Simulation summary

tetragonal Ir2Al3 (P-4c2) | r²SCAN, from the Fermi surface | average plasma frequency: 3.55 eV